{"formula": "beta-Ga₂O₃", "sg": "#12", "case": "S_{O}-Va_{O} pair, on the O site with 3 Ga neighbours at a mean 1.91 Å and the O site with 3 Ga neighbours at a mean 1.91 Å, net spin 0 μB at charge +2 and 1 μB at charge +1, in a metastable form at charge +2", "xc": "r2SCAN", "remark": "one charge is never the lowest (negative U); one vibration describes it poorly; from an extrapolated curve; such values missed their lab check", "S (q = +1, from the q = +2 geometry)": 73}
{"formula": "amorphous Ga-Zn-O with Ga:Zn = 1:5", "case": "O atom (bonded to 4 Zn; 2.97 Å from the defect) at an O vacancy (charge +2; the missing O was bonded to 1 Ga and 2 Zn; nearest metals Ga at 1.8 Å, Zn at 2.1 Å, Zn at 2.5 Å, Zn at 3.2 Å and Zn at 3.6 Å)", "xc": "r2SCAN", "remark": "such values missed their lab check; a learned potential made the glass", "NQCC C_Q for ¹⁷O [MHz]": 3.67, "quadrupolar asymmetry parameter ηQ": 0.62}